{"compound": "elementary step HCOOH* → HCOO* + H* on EtCp-covered Mo(110) (2.3 EtCp nm⁻²)", "system": "1.75 nm² cell", "method": "rev-vdW-DF2", "remark": "not checked against measurements", "reaction energy (each species adsorbed separately) [eV]": -1.29}
{"compound": "lone Co adatom at a step of V(110) whose edge runs along a close-packed row", "method": "DFT-PBEsol", "remark": "the adatom is metastable, as it's lower once it enters or rearranges the surface; functionals disagree on its spin", "energy at the step's foot relative to the terrace [eV]": -0.630}